Compound & Symmetry & Functional & Average hole effective mass [m_0] & Electron DOS mass [m_0] & Minimum directional electron effective mass [m_0] & Electron effective mass in the heaviest direction [m_0] & Vertical energy gap from the conduction band edge to the next band up [eV] & Hole density-of-states effective mass [m_0] \\
\hline
TlAgSe & Pnma, orthorhombic & a calculation of effective masses (r2SCAN on HSE06+D3's structure, without spin-orbit coupling) & 0.53 & 0.45 & 0.16 & 0.43 & 1.05 & 0.93 \\